DFT results

Calculations on NiTi (P21/m, #11) with MEAM (force field) (remark: doubtful: it relaxed to a cell whose proportions differ from the given one's by over 8%) yield a lowest zone-center optical phonon frequency (negative if imaginary) of 194.8 cm-1.
Calculations on Sb2Se2Te (R-3m, #166) ((0001) biaxial strain, ε∥ = +3%, ε⊥ = 0) with PET-OMat-S+D3(BJ) (machine-learned potential) yield a lowest zone-center optical phonon frequency (negative if imaginary) of 54.94 cm-1.
With PBE, we obtain for rubidium hexafluoroplatinate(IV) (P-3m1, #164) a lowest zone-center optical phonon frequency (negative if imaginary) of 49.93 cm-1, an average high-frequency dielectric constant of 2.328, a mean long-wavelength refractive index of 1.526 and a double refraction (ne − no) of -0.039. In the lab, Rb2PtF6 (P-3m1) shows a refractive index of 1.541 (single crystal, middle principal value).
Calculations on Ce3Ga (Pm-3m, #221) (at 0.5 gigapascals) with MACE-MPA-0 (machine-learned potential) yield a lowest zone-center optical phonon frequency (negative if imaginary) of 32.78 cm-1.
Calculations on a sheet of Si with BLYP yield a lowest zone-center optical phonon frequency (negative if imaginary) of -132.3 cm-1.
With PBE, we obtain for a 2D sheet of nickel bromide (constrained to the NiCl2 lattice) a lowest zone-center optical phonon frequency (negative if imaginary) of 103.2 cm-1.
Calculations on LuNbN2F2 (P-4m2) with PET-MAD-S 1.6 (machine-learned potential) yield a lowest zone-center optical phonon frequency (negative if imaginary) of 50.78 cm-1.
With SevenNet-l3i5 (machine-learned potential), we obtain for diplatinum silicide (Fm-3m, #225) a lowest zone-center optical phonon frequency (negative if imaginary) of 127.4 cm-1.